Crystal, Space group, Method, Remark, Enthalpy of mixing ΔH_mix from the Fdd2 end members GeSe₂ and GeS₂ [meV per atom]
triclinic ordered GeSe₁.₅S₀.₅, P1, LDA, doubtful: it includes the strain energy of another functional's geometry, -1.602